Computed values

[r2SCAN] Pd3Si4 (space group C2/m) (remark: doubtful: two programs disagree under PBEsol): refractive index n (λ = 193 nm) = 1.695
[MACE-MPA-0 (machine-learned potential)] TaO2F (space group Imma, no. 74), titanium dopant on a tantalum site (Ti_Ta), on 1 of 8 sublattice sites: substitution energy = 1.31 eV
[PBEsol] TiRuCoAl(110) (space group F-43m, no. 216), 4.2 Å thick: surface energy per unit area = 2.57 J/m2
[HSE06] Sn2S3, two-dimensional structure: electron affinity = 4.36 eV
[PBEsol] In3AlN4 (space group Pm, no. 6), neutral indium monovacancy (V_In) (site 6 of 6), 32-atom supercell (remark: doubtful: the moment doesn't fit the electron count, so bands are partly filled on this k-mesh): net magnetic moment of the simulation cell (spin only) = 2.878 μ_B, highest spin magnetic moment among all atomic sites = 0.546 μ_B
[r²SCAN+rVV10] CaCoSb2 (space group P4/nmm, no. 129): near-Fermi-level density of states (DOS, window half-width ≈ 0.2 eV) = 0.475 states/eV per atom, near-EF spin polarization = 1.31 %, highest spin magnetic moment among all atomic sites = 1.035 μ_B
[EAM (force field)] Au5Ag4Al (space group P4/mmm) (remark: doubtful: it relaxed to a cell whose proportions differ from the given one's by over 8%): lowest optical phonon frequency at Γ (imaginary shown as negative) = 26.73 cm^-1
[r²SCAN0] Zn2SSe (space group Pmc2_1, no. 26), neutral selenium monovacancy (V_Se) (site 2 of 2), 32-atom supercell: calculated largest eigenvalue gap in the neighborhood of the Fermi level = 3.298 eV, calculated ε(lowest unoccupied) − ε(highest occupied) = 3.298 eV
[r2SCAN] Sc3Ru2In3 (space group P31m, no. 157), neutral indium antisite on the scandium site (In_Sc), 24-atom supercell: mean outward displacement of first-shell atoms from the defect site = 0.013 Å, largest atomic shift in the host crystal = 0.057 Å
[LDA] Fe2Se3 (space group R-3c, no. 167): near-Fermi-level density of states (DOS, window half-width ≈ 0.4 eV) = 0.884 states/eV per atom
[HSE12] LaZnAl (space group Imm2) (remark: doubtful: the average over energy may be far from the value at the Fermi level itself, and can even change the other way): near-Fermi-level density of states (DOS, window half-width ≈ 0.4 eV) = 0.369 states/eV per atom
[r2SCAN] ZrVGe(001) (space group I4/mmm, no. 139), 14.4 Å thick: surface energy per unit area = 1.78 J/m2
[HISS+SOC] HfNb2Si2(100) (space group P4/mbm, no. 127), 3.4 Å thick: calculated band gap = 0.00 eV
[HSE06] Mn2AlSi(110) (space group P4/mmm, no. 123), 8.1 Å thick: near-Fermi-level density of states (DOS, window half-width ≈ 0.2 eV) = 0.426 states/eV per atom, near-EF spin polarization = -44.75 %, highest spin magnetic moment among all atomic sites = 3.770 μ_B
[HSE06] Mg2CdSe2Te(100) (space group Cmc2_1, no. 36), 19.6 Å thick: surface energy per unit area = 0.42 J/m2
[LDA] Hf3Ir2CuAl3(10-10) (space group P-62m, no. 189), 18.6 Å thick (remark: doubtful: it includes the strain energy of another functional's geometry): surface energy per unit area = 2.64 J/m2
[PBEsol] BaGeAs(11-20) (space group P-6m2, no. 187), 18.3 Å thick: surface energy per unit area = 0.36 J/m2
[r2SCAN] AgCdInSe3(010) (space group Cm, no. 8), 10.7 Å thick: calculated band gap = 1.27 eV
[r2SCAN] VGe2(11-20) (space group P6_222, no. 180), 6.3 Å thick: surface energy per unit area = 1.35 J/m2
[r2SCAN] SrPtAgGa2(100) (space group P4/nmm, no. 129), 6.6 Å thick: mean NN distance = 2.660 Å, film thickness t from the outermost nuclear positions = 4.742 Å, closest atom–atom distance = 2.458 Å
[MACE-MPA-0 (machine-learned potential)] HfZr3O8 (space group C222), neutral Hf interstitial, 36-atom cell, from the pure elements (remark: doubtful: a label or description may not fit the structure that was computed): energy of formation = 1.50 eV
[r2SCAN] NbV2W9 (space group Immm, no. 71): bulk modulus = 287 GPa
[r2SCAN] Ga5Al3N6As2 (space group P3m1, no. 156), neutral arsenic antisite on the gallium site (As_Ga) (site 5 of 5), 48-atom supercell: near-Fermi-level density of states (DOS, window half-width ≈ 0.4 eV) = 0.077 states/eV per atom
[LDA] SnGeBi2Se5(010) (space group Cm, no. 8), 5.8 Å thick: ionisation energy = 5.01 eV